an interstitial O2 molecule in amorphous InGaZnO4; DD-PBE0 (remark: a learned potential made the glass; not checked against measurements; it may sooner change its charge at most sites; a lower hop is often missed; one hop doesn't show how mobile it is; the sites that gave a value needn't be typical); standard deviation of the lowest single-hop O2 migration barrier over void-adjacent sites in charge state 0: 0.80 eV
interstitial O2 in an amorphous In–Ga–Zn oxide with atomic ratio In:Ga:Zn = 2:1:1; r2SCAN meta-GGA (remark: a learned potential made the glass; not checked against measurements; only 4 of 8 sites gave a value; it may sooner change its charge at most sites; a lower hop is often missed; one hop doesn't show how mobile it is; the sites that gave a value needn't be typical); standard deviation of the lowest single-hop O2 migration barrier over void-adjacent sites in charge state 0: 0.95 eV